Calculated properties

[DFT (r2SCAN)] MnU2N3 [Immm, no. 71], (101) slab, outermost layer U, subsurface N: site-projected magnetic moment of the outermost U atoms = 1.75 Bohr magnetons, site-projected magnetic moment of the outermost Mn atoms = 2.48 Bohr magnetons
[r2SCAN+U] CoTiWO6 [P-31c, no. 163], (0001) slab, outermost layer half a layer of Co, subsurface 3 O: site-projected magnetic moment of the outermost Co atoms = 2.44 Bohr magnetons
[DFT (r2SCAN)] BiIrO4 [P2_1/c, no. 14], (001) slab, outermost layer O, subsurface Bi: site-projected magnetic moment of the outermost Ir atoms = 0.52 Bohr magnetons
[DFT (r2SCAN)] CuCdF4 [I4/mcm], (100) surface, ending in 2 F over CuCd: site-projected magnetic moment of the outermost Cu atoms = 0.75 Bohr magnetons
[r2SCAN+U] perovskite CaMnO3 [Pnma, no. 62], (100) slab, outermost layer 2 O, subsurface Ca: site-projected magnetic moment of the outermost Mn atoms = 2.33 Bohr magnetons
[DFT (r2SCAN)] UFe4P12 [Im-3, no. 204], (110) slab, outermost layer half a layer of Fe2P2, subsurface 2 P: site-projected magnetic moment of the outermost U atoms = 1.51 Bohr magnetons
[DFT (r2SCAN)] Gd2OSe2 [Pnma, no. 62], (100) slab, outermost layer Se, subsurface Gd: site-projected magnetic moment of the outermost Gd atoms = 6.80 Bohr magnetons
[r2SCAN+U] KNaFeSi4O10 [P-1, no. 2], (001) slab, outermost layer O, subsurface O and NaFe: site-projected magnetic moment of the outermost Fe atoms = 3.27 Bohr magnetons
[DFT (r2SCAN)] Ti6NbZn5 [Cmmm], (010) surface, ending in Ti2Zn2 over Ti2NbZn: site-projected magnetic moment of the outermost Ti atoms = 0.82 Bohr magnetons
[DFT (r2SCAN)] GdLuO3 [Pnma], (100) surface, ending in 2 O over GdO: site-projected magnetic moment of the outermost Gd atoms = 6.81 Bohr magnetons
[DFT (r2SCAN)] Y3Co [Pnma, no. 62], (010) slab, outermost layer Y, subsurface YCo: site-projected magnetic moment of the outermost Co atoms = 0.78 Bohr magnetons
[DFT (r2SCAN)] Ba4Ir2O9 [P-3m1, no. 164], (10-10) slab, outermost layer half a layer of O, subsurface O: site-projected magnetic moment of the outermost Ir atoms = 0.42 Bohr magnetons
[r2SCAN+U] ZnFe2(AsO4)2(OH)2 [P2_1/c, no. 14], (011) slab, outermost layer 0.5 H (out of OH), subsurface half a layer of O, half a layer of Zn, half a layer of O, OH0.5 (out of OH), FeO, H, O, O, As, O, O, O, Fe and O: site-projected magnetic moment of the outermost Fe atoms = 3.80 Bohr magnetons
[DFT (r2SCAN)] Zr4NbGa3 [I4/mcm, no. 140], (101) slab, outermost layer Zr, subsurface Ga: site-projected magnetic moment of the outermost Zr atoms = 0.43 Bohr magnetons
[DFT (r2SCAN)] Fe3Al8 [C2/c], (10-1) surface, ending in 2 Al over Al: site-projected magnetic moment of the outermost Fe atoms = 1.23 Bohr magnetons
[DFT (r2SCAN)] Gd2SiO5 [P2_1/c, no. 14], (100) slab, outermost layer O, subsurface Gd, O and SiO: site-projected magnetic moment of the outermost Gd atoms = 6.81 Bohr magnetons
[DFT (r2SCAN)] UTeS [Pnma, no. 62], (001) slab, outermost layer Te, subsurface U: site-projected magnetic moment of the outermost U atoms = 1.80 Bohr magnetons
[DFT (r2SCAN)] U2W3Si4 [P2_1/c, no. 14], (001) slab, outermost layer half a layer of W, subsurface U: site-projected magnetic moment of the outermost U atoms = 2.41 Bohr magnetons
[DFT (r2SCAN)] FeCr2S4 [C2/m, no. 12], (40-1) slab, outermost layer half a layer of Fe, subsurface S: site-projected magnetic moment of the outermost Fe atoms = 3.14 Bohr magnetons, site-projected magnetic moment of the outermost Cr atoms = 2.67 Bohr magnetons
[DFT (r2SCAN)] GdBiO4 [C2/c], (021) surface, ending in half a plane of O over O, half a plane of O and O: site-projected magnetic moment of the outermost Gd atoms = 6.85 Bohr magnetons
[r2SCAN+U] ZnMnSi2O6 [C2/c, no. 15], (110) slab, outermost layer O, subsurface Mn: site-projected magnetic moment of the outermost Mn atoms = 4.02 Bohr magnetons
[DFT (r2SCAN)] EuCo2Al9 [P6/mmm, no. 191], (10-10) slab, outermost layer half a layer of EuAl, subsurface 2 Al: site-projected magnetic moment of the outermost Eu atoms = 6.89 Bohr magnetons
[DFT (r2SCAN)] Nb2FeB2 [P4/mbm], (201) surface, ending in B over Nb: site-projected magnetic moment of the outermost Fe atoms = 2.45 Bohr magnetons
[r2SCAN+rVV10] C5H9Cl5MoNO2 [P2_1, no. 4], (100) slab, outermost layer H, subsurface H, half a layer of H, 2 C, half a layer of H, OH and Cl: site-projected magnetic moment of the outermost Mo atoms = 0.37 Bohr magnetons
[DFT (r2SCAN)] monoclinic SrIrO3, (001) slab, outermost layer half a layer of Ir, subsurface O: site-projected magnetic moment of the outermost Ir atoms = 0.02 Bohr magnetons
[DFT (r2SCAN)] Sr16Cu8O23 [P-1], (010) surface, ending in O (out of SrO) over Cu, Sr (out of SrO), O (out of SrO), O, Sr, O, Sr (out of SrO) and Cu: site-projected magnetic moment of the outermost Cu atoms = 0.35 Bohr magnetons
[r2SCAN+U] SrCo(AsO4)(OH) [P2_12_12_1, no. 19], (001) slab, outermost layer CoH, subsurface 3 O: site-projected magnetic moment of the outermost Co atoms = 2.44 Bohr magnetons
[DFT (r2SCAN)] CoNi4 [R-3m, no. 166], (01-12) slab, outermost layer Ni, subsurface Ni and Co: site-projected magnetic moment of the outermost Ni atoms = 0.89 Bohr magnetons, site-projected magnetic moment of the outermost Co atoms = 2.03 Bohr magnetons
[r2SCAN+U] AgMgNiF6 [C2/c, no. 15], (001) slab, outermost layer half a layer of Ag, subsurface 3 F: site-projected magnetic moment of the outermost Ag atoms = 0.03 Bohr magnetons
[DFT (r2SCAN)] Gd2US5 [Pnma, no. 62], (100) slab, outermost layer half a layer of S, subsurface U: site-projected magnetic moment of the outermost U atoms = 1.88 Bohr magnetons, site-projected magnetic moment of the outermost Gd atoms = 6.98 Bohr magnetons
[r2SCAN+U] Sr2VO(PO4)2 [Cc, no. 9], (010) slab, outermost layer 2 O, subsurface Sr and P: site-projected magnetic moment of the outermost V atoms = 0.75 Bohr magnetons
[DFT (r2SCAN)] Nb4VS8 [P6_3/mmc, no. 194], (0001) slab, outermost layer half a layer of V, subsurface 4 S: site-projected magnetic moment of the outermost V atoms = 2.27 Bohr magnetons